Calculated properties

Task: estimate the Stillinger-Weber (force field) result for Zn2Cd2SSeTe2 (No. 42).
Answer: bulk modulus B 59 GPa

Task: estimate the GGA-PBEsol result for HfCu4Au (No. 216).
Answer: bulk modulus B 178 GPa

Q: What does PET-OMAD-S (machine-learned potential) give for RbY2InS4 (P-6m2)?
A: The bulk modulus B is 47 GPa.

Task: estimate the HSE result for ZrVSn (I4/mmm).
Answer: bulk modulus B 136 GPa

Q: What does LDA give for LiYAuIn (No. 216)?
A: The bulk modulus B is 93 GPa.

Task: estimate the HSE result for LaRhNiGa2 (No. 119).
Answer: bulk modulus B 103 GPa

Task: estimate the GGA-PBEsol result for AgBS2 (No. 122).
Answer: bulk modulus B 105 GPa

Q: What does PET-MAD-S 1.6 (machine-learned potential) give for BaSrPtI (No. 11)?
A: The bulk modulus B is 31 GPa.

Task: estimate the PET-MAD-S 1.6+D3(BJ) (machine-learned potential) result for Sb2S2Se (No. 166).
Answer: bulk modulus B 37 GPa

Task: estimate the SG4 result for K2GaF5 (P4/mmm).
Answer: bulk modulus B 24 GPa

Q: What does PET-OMat-S+D3(BJ) (machine-learned potential) give for Sc4Y3N7 (No. 71)?
A: The bulk modulus B is 180 GPa.

Task: estimate the GGA-PBEsol result for Mg4N2Se (No. 63).
Answer: bulk modulus B 93 GPa

Q: What does SevenNet-l3i5 (machine-learned potential) give for NbV2 (Fd-3m)?
A: The bulk modulus B is 197 GPa.

Q: What does GGA-PBEsol give for HfTaW4 (No. 65)?
A: The bulk modulus B is 250 GPa.

Task: estimate the GGA-PBEsol result for NaCu2PSe3S (No. 8).
Answer: bulk modulus B 50 GPa

Q: What does GGA-PBEsol give for B4PAs2Sb (No. 25)?
A: The bulk modulus B is 136 GPa.